Within r²SCAN, Mo2AlSiGe2 (space group Amm2) is found to have a density of 7.453 g cm⁻³, a mean distance to the closest neighbouring atom of 2.657 Å, an average bond length from Al to its 10 closest atoms of 2.694 Å and an average bond length from Si to its 10 closest atoms of 2.697 Å.